Computed values

- Na₃HS (R3̄c): rev-vdW-DF2 calculated band gap 3.20 eV
- Ba2ZnF6 (I4/mmm): HSE06 calculated band gap 7.41 eV
- Mn₃As₂ (Pn3̄m): HSE06 calculated band gap 1.54 eV
- cubic Na3PSe4 (I-43m): r²SCAN+rVV10 calculated band gap 1.43 eV